Computed values

When TiWP<sub>2</sub> in P6<sub>3</sub>/mmc (wavelength: 633, thickness: 10) is calculated with GGA-PBEsol, the reflectance at 633 nm is 47 %, the plasmonic quality −ε1/ε2 at 633 nm is 0.00, the lightness L* is 77, the redness a* is -5, the yellowness b* is 4 and the chroma C* is 7. When ZrI<sub>3</sub> (zirconium triiodide) in P6<sub>3</sub>/mcm is calculated with r²SCAN+D4, the reflectance at 633 nm is 14 % and the share of sunlight that a flat surface absorbs is 75 %. When Ta<sub>2</sub>MoS<sub>6</sub> in P3m1 is calculated with r²SCAN, the reflectance at 633 nm is 28 % and the transmittance of daylight through a film 10 nm thick is 52 %. We ran GGA-PBEsol on SrAs in P-6m2 (wavelength: 633, thickness: 10) and found that its reflectance at 633 nm is 43 %, its plasmonic quality −ε1/ε2 at 633 nm is 0.09, its lightness L* is 72, its redness a* is -1, its yellowness b* is 1 and its chroma C* is 2. We ran r²SCAN+D4 on ZrTeSe in P3m1 and found that its reflectance at 633 nm is 52 % and its share of sunlight that a flat surface absorbs is 58 %.